First-principles data

| compound | symmetry | system | functional | remark | result |
|---|---|---|---|---|---|
| PtSn3Se2S6 | P-3m1, #164 | - | HSE06+D3 | - | computed minimum direct band gap 1.91 eV; density ρ 5.90 g cm⁻³; energy relative to the most stable decomposition products 25 meV/atom |
| LaScPd2Bi2 | R3m, #160 | - | DFT-r2SCAN | - | E_form -0.98 eV per atom |
| CaGa2N2 (10-10) surface | P-6m2, #187 | - | DFT-r2SCAN | may be polar | surface energy 1.45 J/m2 |
| Er2VO5 | Pnma, #62 | temperature: 300 | Boltzmann equation in PET-OMat, on a structure that the potential relaxed and DFT didn't | without scattering by spins | lattice contribution to the thermal conductivity along b at 300 K (Boltzmann transport, ML interatomic potential) 7.34 W/m·K; c-axis lattice thermal conductivity at 300 K from the Boltzmann transport equation with a machine-learned potential 5.04 W/m·K |